Calculated properties

| Formula | Case | Theory | Remark | HOMO level of the slab's upper half relative to vacuum [eV] | LUMO level of the upper half of the slab relative to vacuum [eV] |
|---|---|---|---|---|---|
| a rearranged form of bare monoclinic HfO2(001), after replacing 5.7 O per nm² by 2 F each | 1.05 nm² cell | r²SCAN+rVV10 | - | -8.92 | -3.88 |
| initially clean anatase TiO₂(101) after adsorption of 3.4 HBr/nm² | 1.16 nm^2 surface supercell | r²SCAN+rVV10 | - | -7.48 | -5.72 |
| AlN(10-10), with one NH2 on each top Al and one H on each top N, after adsorbing 4.3 HCl per nm² | 0.93 nm^2 surface supercell | r²SCAN+rVV10 | - | -7.55 | -3.44 |
| reorganized amorphous Si₃N₄ surface with NH₂ and NH terminations after displacement of 0.9 NH₂ nm⁻² by Br | 1.16 nm^2 surface supercell | HSE06//r²SCAN+rVV10 | one patch of a glass that a learned potential made | -6.04 | -0.97 |